Relaxed structures from a DFT study of a neutral Bi atom on Si's site in clean Si(001)-2×1, strained by −3.0% in its plane

They can include metastable forms and reference structures, such as a clean host or a free molecule. Learned potentials proposed many of the starting structures, and made any amorphous part.

A slab (BiH32Si223, net moment 1 μB), relaxed in r2SCAN+rVV10 with the first 64 atoms held:
256
Lattice="14.9135 0 0 0 14.9135 0 0 0 32.5" pbc="T T F"
H 1.111 1.864 6
H 2.618 1.864 6
H 4.839 1.864 6
H 6.346 1.864 6
H 8.568 1.864 6
H 10.074 1.864 6
H 12.296 1.864 6
H 13.803 1.864 6
H 1.111 5.593 6
H 2.618 5.593 6
H 4.839 5.593 6
H 6.346 5.593 6
H 8.568 5.593 6
H 10.074 5.593 6
H 12.296 5.593 6
H 13.803 5.593 6
H 1.111 9.321 6
H 2.618 9.321 6
H 4.839 9.321 6
H 6.346 9.321 6
H 8.568 9.321 6
H 10.074 9.321 6
H 12.296 9.321 6
H 13.803 9.321 6
H 1.111 13.049 6
H 2.618 13.049 6
H 4.839 13.049 6
H 6.346 13.049 6
H 8.568 13.049 6
H 10.074 13.049 6
H 12.296 13.049 6
H 13.803 13.049 6
Si 0 1.864 6.993
Si 3.728 1.864 6.993
Si 7.457 1.864 6.993
Si 11.185 1.864 6.993
Si 0 5.593 6.993
Si 3.728 5.593 6.993
Si 7.457 5.593 6.993
Si 11.185 5.593 6.993
Si 0 9.321 6.993
Si 3.728 9.321 6.993
Si 7.457 9.321 6.993
Si 11.185 9.321 6.993
Si 0 13.049 6.993
Si 3.728 13.049 6.993
Si 7.457 13.049 6.993
Si 11.185 13.049 6.993
Si 0 0 8.38
Si 3.728 0 8.38
Si 7.457 0 8.38
Si 11.185 0 8.38
Si 0 3.728 8.38
Si 3.728 3.728 8.38
Si 7.457 3.728 8.38
Si 11.185 3.728 8.38
Si 0 7.457 8.38
Si 3.728 7.457 8.38
Si 7.457 7.457 8.38
Si 11.185 7.457 8.38
Si 0 11.185 8.38
Si 3.728 11.185 8.38
Si 7.457 11.185 8.38
Si 11.185 11.185 8.38
Si 1.864 0 9.767
Si 5.592 0 9.774
Si 9.322 0 9.767
Si 13.05 0 9.774
Si 1.864 3.727 9.769
Si 5.585 3.707 9.761
Si 9.328 3.707 9.754
Si 13.049 3.727 9.777
Si 1.865 7.457 9.77
Si 5.595 7.457 9.77
Si 9.319 7.457 9.763
Si 13.049 7.457 9.777
Si 1.864 11.187 9.769
Si 5.585 11.207 9.761
Si 9.328 11.207 9.754
Si 13.049 11.186 9.777
Si 5.55 5.574 11.137
Si 9.364 5.574 11.123
Si 5.55 9.34 11.136
Si 9.363 9.339 11.124
Si 1.862 1.863 11.157
Si 5.589 1.858 11.176
Si 9.325 1.858 11.163
Si 13.052 1.863 11.171
Si 1.86 5.592 11.158
Si 13.053 5.592 11.172
Si 1.86 9.322 11.158
Si 13.052 9.321 11.172
Si 1.862 13.051 11.157
Si 5.589 13.056 11.176
Si 9.324 13.056 11.163
Si 13.052 13.05 11.171
Si 7.464 5.39 12.416
Si 7.463 9.524 12.416
Si 7.465 1.838 12.557
Si 0.008 1.863 12.559
Si 3.716 1.859 12.558
Si 11.182 1.859 12.558
Si 0.008 5.59 12.562
Si 3.712 5.582 12.566
Si 11.185 5.583 12.568
Si 0.008 9.323 12.562
Si 3.712 9.331 12.567
Si 11.185 9.33 12.568
Si 0.008 13.05 12.559
Si 3.716 13.055 12.558
Si 7.464 13.075 12.557
Si 11.182 13.054 12.558
Si 0.011 7.456 13.949
Si 3.659 7.457 13.944
Si 11.22 7.456 13.948
Si 0.011 0 13.952
Si 3.709 0 13.956
Si 7.467 0 13.966
Si 11.172 0 13.956
Si 0.017 3.726 13.952
Si 3.709 3.719 13.954
Si 7.474 3.678 13.97
Si 11.185 3.719 13.954
Bi 7.469 7.457 13.975
Si 0.017 11.188 13.953
Si 3.709 11.195 13.954
Si 7.474 11.236 13.97
Si 11.185 11.195 13.954
Si 5.584 0 15.324
Si 13.049 0 15.321
Si 5.585 3.723 15.318
Si 13.059 3.725 15.324
Si 13.073 7.457 15.334
Si 5.584 11.191 15.319
Si 13.058 11.188 15.324
Si 1.858 0 15.374
Si 9.322 0 15.376
Si 1.864 3.725 15.377
Si 9.338 3.723 15.373
Si 1.834 7.457 15.387
Si 1.864 11.189 15.377
Si 9.338 11.191 15.372
Si 5.371 7.458 15.49
Si 9.537 7.456 15.544
Si 5.591 1.863 16.71
Si 13.052 1.862 16.706
Si 13.054 5.586 16.709
Si 13.054 9.327 16.709
Si 5.591 13.051 16.709
Si 13.052 13.052 16.706
Si 1.863 1.862 16.779
Si 9.324 1.861 16.782
Si 5.57 5.545 16.756
Si 9.347 5.544 16.833
Si 1.862 5.586 16.783
Si 1.862 9.327 16.782
Si 5.57 9.369 16.758
Si 9.347 9.369 16.832
Si 1.863 13.052 16.78
Si 9.324 13.052 16.782
Si 3.762 1.862 18.136
Si 7.421 1.867 18.132
Si 11.227 1.861 18.136
Si 14.878 1.865 18.136
Si 14.877 5.585 18.14
Si 14.878 9.327 18.14
Si 7.421 13.046 18.133
Si 14.877 13.047 18.136
Si 3.762 13.052 18.137
Si 11.227 13.053 18.136
Si 3.741 5.576 18.17
Si 7.421 5.592 18.151
Si 11.252 5.575 18.169
Si 3.74 9.338 18.17
Si 7.422 9.321 18.151
Si 11.251 9.338 18.169
Si 3.806 0 19.533
Si 7.421 0 19.518
Si 11.265 0 19.533
Si 14.878 -0.001 19.522
Si 3.754 3.711 19.546
Si 7.382 3.723 19.538
Si 11.236 3.71 19.545
Si 14.837 3.724 19.537
Si 3.804 7.457 19.54
Si 7.422 7.456 19.535
Si 11.267 7.456 19.541
Si 14.877 7.456 19.521
Si 3.753 11.203 19.546
Si 7.382 11.191 19.538
Si 11.235 11.203 19.545
Si 14.837 11.189 19.537
Si 1.881 -0.001 20.81
Si 9.339 -0.001 20.805
Si 1.837 3.721 20.826
Si 9.307 3.729 20.813
Si 1.878 7.456 20.812
Si 9.343 7.456 20.815
Si 1.836 11.194 20.826
Si 9.306 11.186 20.814
Si 5.626 0 21.022
Si 13.083 -0.001 21.026
Si 5.563 3.726 21.03
Si 13.03 3.72 21.041
Si 5.622 7.456 21.031
Si 13.086 7.456 21.03
Si 5.563 11.188 21.03
Si 13.03 11.193 21.041
Si 1.86 1.856 22.186
Si 9.321 1.861 22.175
Si 1.863 5.593 22.183
Si 9.322 5.592 22.183
Si 1.863 9.32 22.178
Si 9.322 9.321 22.179
Si 1.86 13.058 22.191
Si 9.321 13.052 22.179
Si 5.596 1.861 22.451
Si 13.056 1.856 22.461
Si 5.594 5.591 22.454
Si 13.052 5.592 22.456
Si 5.594 9.322 22.453
Si 13.052 9.32 22.454
Si 5.596 13.052 22.453
Si 13.056 13.056 22.462
Si 3.636 1.746 23.733
Si 11.089 1.745 23.732
Si 0.098 1.972 23.746
Si 7.555 1.979 23.732
Si 0.096 5.472 23.741
Si 7.553 5.473 23.736
Si 3.635 5.715 23.736
Si 11.092 5.716 23.737
Si 3.633 9.205 23.731
Si 11.091 9.201 23.734
Si 0.098 9.434 23.736
Si 7.554 9.435 23.732
Si 7.554 12.93 23.736
Si 3.638 13.174 23.738
Si 11.09 13.171 23.735
Si 0.096 12.935 23.752
Si 2.746 3.73 24.486
Si 10.2 3.731 24.484
Si 0.991 7.453 24.491
Si 8.444 7.454 24.492
Si 2.747 11.189 24.486
Si 10.2 11.186 24.484
Si 0.998 14.91 24.505
Si 8.446 14.911 24.489
Si 3.204 0.005 25.276
Si 10.646 0.003 25.269
Si 0.547 3.724 25.269
Si 8 3.725 25.265
Si 3.193 7.461 25.269
Si 10.646 7.46 25.272
Si 0.548 11.178 25.269
Si 7.999 11.181 25.265
